Simulation summary

Within optB88-vdW, ScGa2AlN4 (P-4m2) is found to have a mean electron mass of 0.28 electron masses. Within PET-OMAD-S (machine-learned potential), Y6AlGaSe4 (C2/m) (remark: without LO-TO splitting) is found to have a top optical phonon of 295 cm⁻¹. Within DFT-r2SCAN, silicon(IV) oxide (P21/c) (-1.6% biaxial strain parallel to (001)) is found to have a lattice constant a of 8.406 Å, a lattice constant b of 4.921 Å, a lattice constant c of 9.799 Å, a density of 2.361 g/cm³, a mean distance to the nearest neighbour of 1.611 Å and a shortest distance from Si to its first shell of neighbours of 1.610 Å. In experiments on unstrained SiO2 (α tridymite, C2/c), the density is 2270 kg/m³, or 2.27 g/cm³. PtAl3 (P21/m) was studied in DFT-PBEsol, where its calculated band gap equals 0.00 eV. Co3PtN (Pm-3m) was studied in DFT-HSE06, where its net moment equals 1.23 μB per atom. Within DFT-PBEsol, LiHfRhSi (F-43m) is found to have a lowest optical phonon at the zone centre (negative if imaginary) of 195.5 cm⁻¹, a mean electronic relative permittivity of 16.43, a long-wavelength refractive index (mean over directions) of 4.053 and a birefringence (extraordinary less ordinary index) of 0.000. HfMoGe (Pnma) (+1% uniaxial strain along [010]) was studied in DFT-HSE06, where its calculated band gap equals 0.00 eV. BaPtInSn2 (Imm2) (-0.8% biaxial strain parallel to (001)) was studied in PET-OMAD-S (machine-learned potential), where its lowest optical phonon at the zone centre (negative if imaginary) equals 48.70 cm⁻¹.